Computed values

Ba₄CrO₅ [P4/nmm, No. 129]
functional: r²SCAN+U
density: 5.91 g/cm³
energy above competing phases: 71 meV/atom

UAsP [P4/nmm]
functional: r2SCAN
density: 9.22 g/cm³
energy above competing phases: -44 meV/atom
cohesive energy: 4.87 eV/atom
states at Fermi level: 0.38 per eV per atom

Mn₂FeNiBe₄ [P4/mmm, No. 123]
functional: r2SCAN
density: 5.64 g/cm³
cohesive energy: 4.09 eV/atom
states at Fermi level: 0.272 per eV per atom

VMnB [Cmcm]
functional: r2SCAN
density: 6.14 g/cm³
energy above competing phases: 81 meV/atom
cohesive energy: 5.23 eV/atom
states at Fermi level: 0.55 per eV per atom